Computed values

Task: estimate the DFT-r2SCAN result for a Ga atom (neighbours O at 1.82, 1.84, 1.86, 2.02 and 2.24 Å; nearest metal Zn at 2.99 Å; 2.67 Å from the defect) at interstitial H (charge +1; as a hydroxyl; nearest metals Zn at 2.6 Å, Ga at 2.7 Å, In at 2.7 Å, Zn at 2.7 Å and Zn at 2.8 Å) in a-InGaZnO$_4$ cooled at a rate of 270 × 10¹² K/s (remark: such values missed their lab check; a learned potential made the glass).
Answer: quadrupole coupling C_Q of ⁷¹Ga -28.1 MHz and field-gradient asymmetry η 0.71